DFT results

Q: What does DFT (LDA) give for Li2PbO3(010) surface (C2/c, no. 15) (13.9 Å film)?
A: The E_vac − E_VBM is 5.61 eV.

Q: What does WC give for the (100) surface of Mg2Zn3Se5 (I-4m2) (6.1 Å film)?
A: The E_vac − E_VBM is 5.58 eV.

Q: What does AM05 give for Cu2CdGeSSe3(010) surface (Cm, no. 8) (8.0 Å film)?
A: The E_vac − E_VBM is 5.23 eV.

Task: estimate the DFT (r2SCAN) result for La2PAs(11-20) surface (R-3m, no. 166) (4.3 Å film).
Answer: E_vac − E_VBM 3.72 eV